Formula & Case & Functional & In-N Wiberg bond order (bond to the leaving group) & Intrinsic atomic orbital charge on the central In [e] & Intrinsic atomic orbital charge on the leaving N [e] & In-O Wiberg bond order (forming bond) \\
\hline
the first transition state in the aqueous cleavage of the In-N bond of In(NH2)2(NH3)-NHIn(NH2)2(NH3) (a cluster model of InN) by H2O2 (keeping its O-O bond) & 3 further explicit waters, etchant at 1 mol/L, a path on which the metal first binds the new group; at this point: In-O forms & ωB97M-V/SMD//B3LYP-D4 & 0.48 & 1.46 & -1.00 & 0.13 \\